DFT results

compound & symmetry & system & method & remark & result \\
\hline
cobalt disilicide (CoSi$_2$) & Fm$\bar{3}$m, No. 225 & argon trapped by the cobalt vacancy, Ar with 8 Si in its coordination shell, energy to create the vacancy included, uptake from Ar gas, Co removed to a pure Co reservoir & r²SCAN & not checked against measurements & energy of solution ΔE$_{sol}$ (ZPE not included) 8.00 eV; solution energy E$_{sol}$ including zero-point energy 8.04 eV \\
niobium (Nb) & Im$\bar{3}$m, No. 229 & La substitutional & r²SCAN & not checked against measurements & La defect formation energy (reference: elemental bulk La) 1.81 eV \\